Calculated properties

PBEsol ΔSCF on r2SCAN+rVV10 geometries gives a surface Zn atom (bonded to 3 O, and to N of the adsorbate; 1.3 Å below the adsorbate-free surface's top heavy atom) beside reacted trisilylamine (split into H8NSi3 (on O and Zn) and H (on Zn)) on hydroxylated wurtzite ZnO(0001), with 5.6 bridging OH per nm² (coverage 0.92 per nm²) (remark: its lab check passed, but had no case like this; the slab has an unscreened polarization field; the slab's own field lowers the top's lines by roughly 0.2 eV against the substrate's; its calibration, in a metal, may not carry over; other products may be lower) a core-level Zn 2p3/2 binding energy (from the vacuum level of the adsorbate-free surface, calibrated to one measured line) of 1024.45 eV.